Simulation summary

## Nb₈Au in I4/mmm, tetragonal, under biaxial strain of -2% in the (001) plane
GFN1-xTB (tight binding) results
strain energy: 4.035 meV per atom
half-trace of the in-plane stress tensor (compression negative): -1.817 GPa

## GdCoPb₅ in P4/mmm, tetragonal, under biaxial strain of +1% in the (001) plane
SevenNet-l3i5 (machine-learned potential) results
mean atomic volume: 27 A^3/atom

## Mo₃Se₂S₂Te₂ in Cm, monoclinic, under 4.5 GPa pressure
DFT-HSE06 results
calculated E_g^dir: 1.478 eV
harmonic mean of the directional hole effective masses: 0.749 m_0

## Ti4Ir2Si3Ge in Amm2
DFT-HSE06 results
average DOS within approximately ±0.4 eV of the Fermi level: 0.314 states/eV per atom

## La4PTe2Se in P2/m
DFT-HSE06 results
mean atomic volume: 31 A^3/atom

## NbMoSeTe₃ in P6̄m2, hexagonal, uniaxial ε_[11̄00] = -2.25%, ε_⊥ = 0
r2SCAN+rVV10 results
mean nearest-neighbor separation: 2.696 Å
shortest Nb–neighbor distance in the first coordination shell: 2.603 Å
maximum first-shell Nb–neighbour separation r_max: 2.778 Å

## PdAgSn₆ in P1̄, triclinic, lattice fixed to that of PdNiSn₆
SOGGA results
average DOS within approximately ±0.2 eV of the Fermi level: 0.442 states/eV per atom

## Ca₂Cu₂CoO₂S₂ in I4/mmm, tetragonal
MACE-MPA-0 (machine-learned potential) results
remark: doubtful: it relaxed to a cell whose proportions differ from the given one's by over 8%
stiffness matrix element C44: 38.81 GPa
Poisson's ratio (Hill): 0.270
longitudinal wave velocity of the polycrystalline aggregate: 5.531 km/s
aggregate shear-wave velocity V_S: 3.103 km/s
θ_D from elastic constants: 421.2 K

## BaLaPt in P4/nmm, tetragonal, lattice fixed to that of BaCaPt
DFT-HSE06 results
remark: doubtful
average DOS within approximately ±0.2 eV of the Fermi level: 0.740 states/eV per atom

## Ti5Se4 in I4/m
r2SCAN+SOC results
average DOS within approximately ±0.2 eV of the Fermi level: 0.718 states/eV per atom

## PbSnMgTe₃ in Imm2, orthorhombic, under biaxial strain of +2% in the (100) plane
MACE-MPA-0 (machine-learned potential) results
strain energy: 5.432 meV per atom
half-trace of the in-plane stress tensor (compression negative): 1.324 GPa

## Cs3SbBr6 in Fm-3m
DFT-r2SCAN results
theoretical density: 3.555 g/cc
mean nearest-neighbor separation: 3.164 Å
a: 12.32 Å
mean Sb-site bond distance (CN = 6): 2.793 Å